Computed values

B2GP-PLYP-D3(BJ)//ωB97X-D3(BJ) gives the reaction Mo(CO)2(NO)(g) + e⁻ → Mo(CO)(NO)⁻(g) + CO(g) (remark: not checked against measurements; spin-contaminated) a thermochemical onset at 0 K of -0.05 eV.
DFT (r2SCAN) gives a Si dangling bond (backed by two O and one Si) with added H near the interface of SiO2 on Si(110) (1.4 angstroms inside the SiO2 (amorphous) from interface 1) (remark: one site in one model; a lower structure may be missing; the same calculation in HSE06 missed its lab check) a binding energy E_b (> 0 if bound) with respect to the H interstitial 7.7 Å deep in Si, for E_F at the Si VBM of 2.27 eV, an E_b (relative to H_i at 7.7 Å depth in Si, E_F = E_V + E_g/2 of Si, positive if bound) of 2.94 eV and a binding energy relative to interstitial H at a depth of 7.7 Å in the Si (positive if bound) with the Fermi level at the Si conduction band minimum of 2.94 eV.
rev-vdW-DF2 predicts that the CH3C adsorbate on Mo(321) has a Bader net charge Q_ads of -0.97 e, an adsorbate-induced work function change, one adsorbate per 1.11 nm² of -0.23 eV and an ω_max of the adsorbate (harmonic) of 2987 cm-1.
HSE06-D3//r2SCAN+rVV10 gives SiH2Cl2(ads) on bare monoclinic-phase ZrO2(-111) (coverage 0.75 per nm², reacted: split into SiH2Cl (on O and Zr) and Cl (on Zr), 1 Si-Cl bond opened) (remark: not checked against measurements; other products may be lower) a reactive adsorption energy relative to the gas-phase molecule (negative = exothermic) of -2.88 eV.
transition-state theory on r2SCAN+rVV10 predicts that the reaction C6H4N3* + H2O → benzotriazole + OH* at a full inhibitor layer of benzotriazole (bound by benzotriazole → C6H4N3* + ½ H2; 4.7 per nm²) on Cu(111) (clean surface) (1.48 nm² slab cell, gas phase at 10 Pa) (remark: this method missed its lab check on layers' densities and losses) has a log10 of the fraction of impinging molecules that react at 250 °C of -5.9.
rev-vdW-DF2 with spin-orbit coupling predicts that 3L-MoS2 in the AbA-BcB-AbA configuration (bottom-up stacking notation, uppercase anions, clamped-ion calculation with symmetric dual-gate doping and 300 K carriers, vacuum potentials extrapolated to the plane halfway between the outermost atoms and taken as top minus bottom) (remark: the same calculation in r2SCAN+rVV10 missed its lab check) has a potential step at a hole density of 3×10¹³ cm⁻² of 0.0 mV, a potential step at a hole density of 1×10¹³ cm⁻² of 0.0 mV, a potential step at a hole density of 0.3×10¹³ cm⁻² of 0.0 mV, an electrostatic potential difference across the undoped stack of 0.0 mV, an out-of-plane potential step at electron sheet concentration n_s = 0.3×10¹³ cm⁻² of 0.0 mV and an out-of-plane potential step at electron sheet concentration n_s = 1×10¹³ cm⁻² of 0.0 mV.
ωB97X-D3(BJ) gives the reactant complex of the gas-phase abstraction Ru(chd)(CO)3 + CH3 → Ru(cyclo[CH2CHCHCHCHCH])(CO)3 + CH4 (doublet; chd: 1,3-cyclohexadiene) an entropy relative to the separated reactants at 298 K and 1 bar of -93.9 J/(mol K), a sum of Hirshfeld charges on the atoms of the first reactant of -0.01 e and a net spin population on the first reactant fragment of 0.04.
DFT (r2SCAN) predicts that vacancy-assisted Ni migration in Rh (Fm-3m, #225) (substituting for Rh, as a complex with a vacant Rh site) has a net Bader charge of the Ni atom in the transition state of 0.21 e, a Ni magnetic moment at the saddle point of 0.77 μ_B, a transition-state relaxation volume of -4.9 Å3 and a shortest Ni-Rh interatomic distance at the saddle point of 2.38 Å.
HSE06 on r2SCAN geometries predicts that substitutional Si on the N site at the (10-10) IDB* in AlN (P6_3mc, #186) (defect charge of -1) (remark: not checked against measurements) has an E_seg at the site nearest the fault plane, negative for binding of 0.070 eV and an E_seg at the most stable site near the fault, negative for binding of -0.014 eV.
a collision-limit estimate on PBE0-D3(BJ) predicts that the gas-phase reaction Mg(SiMe3)2 → Mg(SiMe3) + SiMe3 (remark: not checked against measurements) has a log₁₀ of the upper-bound high-pressure-limit rate coefficient in s⁻¹ at 200 °C of -4.3, a log₁₀ of the upper-bound high-pressure-limit rate coefficient in s⁻¹ at 300 °C of -0.2 and a log₁₀ of the upper-bound high-pressure-limit rate coefficient in s⁻¹ at 400 °C of 2.6.
HSE06-D3//r2SCAN+rVV10 gives 3-hexyne adsorbed on amorphous SiO2 with 2.1 OSiMe3 and 2.1 OH per nm² (coverage 0.69 per nm², reacted: C7H13 (with CH3 from the surface, on Si)) (remark: not checked against measurements; one small patch, and a learned potential made the glass; the surface is metastable, as it has a lower form; other products may be lower) a reactive adsorption energy relative to the gas-phase molecule (negative = exothermic) of -1.66 eV.
PW6B95-D3(BJ)//ωB97X-D3(BJ) predicts that the reactant complex of the gas-phase abstraction Co(acac)2 + H → Co(CH3C(O)CHC(CH2)O)(acac) + H2 (quintet; acac: acetylacetonate) (remark: not checked against measurements) has a relative enthalpy ΔH at 298 K (isolated reactants taken as zero) of 0.2 kJ/mol.
transition-state theory on ωB97M-V//r2SCAN+rVV10 predicts that Mo(CO)6 adsorbed on a full inhibitor layer of 1,2,4-triazole (bound by triazole + NH2* → C2H2N3* + NH3; 3.4 per nm²) on amorphous Si3N4, surface groups: 4.3 NH2/nm² + 4.3 NH/nm² (1.16 nm² slab cell, gas phase at 10 Pa) (remark: not checked against measurements; one patch of a glass that a learned potential made; the slab has a lower form; with estimated vibrations) has a base-10 logarithm of the equilibrium fractional coverage of the intact adsorbate at 250 °C, without reactions of -6.1.
rev-vdW-DF2 on r2SCAN+rVV10 geometries predicts that the reaction Si-C + H2O → Si-OH + H-C of one molecule with one Si-C bond in amorphous SiBCN with 8% H (modelled as Si28B24N54C8H10) (lowest found in a search over such bonds) (remark: barely checked against measurements; the glass is a bond-switching model; this glass's gap and easiest reactions may be those of defects; probably about 0.2 eV too low, to judge by coupled cluster on molecules; the molecule may have easier ways to react; a higher saddle may lie on the way) has a barrier height ΔE‡ relative to the infinitely separated molecule and glass of -0.12 eV.
rev-vdW-DF2 predicts that Ni(PF3)4 adsorbed on NiSi(111) exposing both Ni and Si atoms (remark: this method missed its lab check) has an adsorption energy (negative values indicate binding) of -0.53 eV and a formation energy ΔE_f with respect to solid nickel and gaseous HF, PH3 and H2 of -8.05 eV.
PBE0-D3(BJ)//ωB97X-D3(BJ) gives gaseous SbH2(SiMe3) (name: dihydrido(trimethylsilyl)antimony) (remark: not checked against measurements; the ion is at best metastable) an adiabatic electron affinity E_ea of -0.42 eV and an anion VDE of 0.94 eV.
rev-vdW-DF2 predicts that the reaction Ti(CH3)2Cp2* → Ti(CH2)(CH3)Cp2* + H* on Al-terminated Al3Ti(110) (remark: this method missed its lab check; it probably has a faster way to split) has a forward activation barrier from the adsorbed reactant of 1.14 eV and an energy of the activated complex relative to the reactant in the gas phase of 0.49 eV.
LAK on r2SCAN geometries predicts that an H atom (neighbours Zn at 1.74 Å (which has 4 O), Zn at 1.76 Å (4 O); nearest O at 2.28 and 2.42 Å) with the most spin in its sphere at interstitial H (charge 0; as H on metal; nearest metals Zn at 1.7 Å, Zn at 1.8 Å, Ga at 2.9 Å, Ga at 3.0 Å and In at 3.1 Å) in amorphous In-Ga-Zn-O (In:Ga:Zn = 1:4:1) (remark: a learned potential made the glass; the structure isn't a minimum in HSE06; this form is never the stable one in HSE06) has a s contribution to the local spin moment in the PAW sphere of 0.196 electrons.
r2SCAN+rVV10 predicts that HfCl4 adsorbed on a full inhibitor layer of aniline (bound by aniline → C6H6N* + ½ H2; 4.3 per nm²), less one molecule per cell, on bare (110) face of NiAl (0.92 nm² supercell) has a shortest distance from the molecule's Cl to an inhibitor's H of 2.29 Å, a shortest distance from the molecule's Hf to an inhibitor's C of 2.81 Å, a vertical distance of the precursor's Hf above the undisturbed layer's highest heavy atom of 0.1 Å and a net Bader charge of the adsorbed molecule of -0.08 e.
ωB97M(2)//PBE0-D3(BJ) predicts that the gas-phase reaction Rh(EtCp)(chd) → Rh(cyclo[CH2CHCHCHCHCH]) + EtCpH (EtCpH: 1-ethylcyclopentadiene, chd: 1,3-cyclohexadiene) (remark: not checked against measurements; a ground state's spin is unsure) has a reaction enthalpy at 298 K of 390.0 kJ/mol.
r2SCAN+rVV10 gives nonpolar layered hexagonal AlN with its layers held flat and magnesium substituting for 8.33% of the cations and oxygen for 8.33% of the anions (zero stress, one Al44Mg4N44O4 special quasirandom structure (SQS)) an average effective coordination number of Al of 4.7, a mean bond distance of Al to its bonded neighbours of 1.942 Å, an average effective coordination number of Mg of 4.9, a mean bond distance of Mg to its bonded neighbours of 2.050 Å, an average effective coordination number of N of 4.7 and a mean bond distance of N to its bonded neighbours of 1.947 Å.
PBE0-D3(BJ)//ωB97X-D3(BJ) predicts that the gas-phase dissociative electron attachment e⁻ + Si(OMe)3(OiPr) → Si(OMe)3⁻ + OiPr (remark: not checked against measurements) has a thermochemical onset at 0 K of 3.82 eV.
DFT (r2SCAN) gives substitutional F at the O site in amorphous Ga2O3 (site: O, original bonds: O–Ga 1.85 Å, O–Ga 1.85 Å, O–Ga 1.96 Å) (remark: a learned potential made the glass; not checked against measurements; one site in one model; the ion has left its site, so it's more like an interstitial near a neutral vacancy) a (+1/-1) thermodynamic transition level below the conduction band edge of -0.19 eV.
RPBE ΔSCF on r2SCAN+rVV10 geometries predicts that a Cl atom (bonded to W, and to Ru of the surface; one of 2 alike) of intact adsorbed WCl6 on bare RuAl(110) (coverage 1.00 per nm²) (remark: its lab check passed, but had no case like this; at best metastable, as a reacted form is lower) has a Cl 2p3/2 binding energy (referenced to the Fermi level, calibrated to one measured line) of 198.83 eV.
HSE06 on r2SCAN geometries predicts that a Ga atom (neighbours O at 1.84, 1.85, 1.99 and 2.10 Å; nearest metal In at 2.98 Å; 2.04 Å from the defect) with the most spin in its sphere at an O vacancy (charge +1; the missing O was bonded to 2 In and 1 Ga; nearest metals Ga at 2.0 Å, In at 2.3 Å, In at 2.6 Å, Zn at 2.8 Å and In at 3.1 Å) in amorphous InGaZnO4 cooled from the melt at 270 K/ps (remark: a learned potential made the glass; this form is never the stable one in HSE06) has a s contribution to the local spin moment in the PAW sphere of 0.045 electrons, a p spin population ρ_p inside the atom's PAW sphere of 0.041 electrons and a d contribution to the atomic spin moment inside the PAW sphere of 0.006 electrons.
scalar-relativistic Hartree-Fock predicts that an isolated neutral Se–Te atom pair (classical trajectories on the repulsive branch of the lowest potential curve found, at the stated c.m. energy) (remark: not checked against measurements) has a transport cross-section σ_tr at E = 100 eV of 5.11 Å², a transport cross-section σ_tr at E = 300 eV of 3.17 Å², a transport cross-section σ_tr at E = 1000 eV of 1.76 Å² and a transport cross-section σ_tr at E = 3000 eV of 0.917 Å².
r2SCAN + T-matrix and Boltzmann transport predicts that Mn on Mg's site in MgO (Fm-3m) (charge +2, 3 unpaired electrons, no free-carrier scattering, 1e20 defects/cm³) (remark: this method missed its lab check on dopants that give free carriers; the defect's scattering is probably a little low; leaves out scattering by the defect's spin or reorientation) has a 300 K lattice thermal conductivity with phonon MFPs boundary-limited to 20 nm of 16.9 W m-1 K-1, a 300 K lattice thermal conductivity with phonon MFPs boundary-limited to 100 nm of 26.8 W m-1 K-1 and a 300 K lattice thermal conductivity with phonon MFPs boundary-limited to 1000 nm of 36.2 W m-1 K-1.
DFT (r2SCAN) predicts that a Zn atom (neighbours O at 1.90, 1.94, 1.95 and 2.07 Å; nearest metal In at 2.97 Å; 4.34 Å from the defect) at interstitial H (charge 0; as H on metal; nearest metals Zn at 1.7 Å, In at 2.1 Å, Zn at 3.0 Å, Zn at 3.3 Å and In at 3.4 Å) in amorphous oxide of In and Zn in the atomic ratio 2:1 (remark: a learned potential made the glass; the structure isn't a minimum in HSE06; the isotropic part lacks core polarization; this form is never the stable one in HSE06) has an isotropic part of the ⁶⁷Zn hyperfine interaction of -0.8 MHz, a principal ⁶⁷Zn hyperfine coupling constant of smallest magnitude of -3.1 MHz, an intermediate-magnitude principal value of the ⁶⁷Zn hyperfine tensor of -4.8 MHz and a largest-magnitude ⁶⁷Zn A-tensor principal component of 5.5 MHz.
rev-vdW-DF2 gives Ta(CH3O)2 adsorbed on the N termination of epsilon-TaN(10-11) a Bader net charge Q_ads of 0.56 e, an adsorbate-induced work function change, one adsorbate per 1.12 nm² of -0.89 eV and an ω_max of the adsorbate (harmonic) of 3020 cm-1.
DFT-PBEsol gives LuRh3B2 (P6/mmm) (r2SCAN structure) a (ρ₀λ)_a, constant mean free path of 32.0 ×10⁻¹⁶ Ω m², a ρ₀λ product along c (constant mean free path approximation) of 5.71 ×10⁻¹⁶ Ω m² and a ρλ product (constant mean free path, from the direction-averaged conductivity) of 12.6 ×10⁻¹⁶ Ω m².
ωB97M-V without VV10//ωB97X-D3(BJ) predicts that gaseous Al(NCO) (name: (isocyanato)aluminium) (remark: not checked against measurements) has a mean static electronic polarizability ⟨α⟩ of 8.97 Å3.
transition-state theory on CCSD(T)//PBE0-D3(BJ) predicts that the gas-phase reaction TaI5 + SiH4 → TaHI4 + SiH3I (remark: not checked against measurements) has a common logarithm of the pseudo-unimolecular rate constant in s⁻¹ at 200 °C with the co-reactant at 100 Pa of -4.9, a common logarithm of the pseudo-unimolecular rate constant in s⁻¹ at 300 °C with the co-reactant at 100 Pa of -3.6 and a common logarithm of the pseudo-unimolecular rate constant in s⁻¹ at 400 °C with the co-reactant at 100 Pa of -2.6.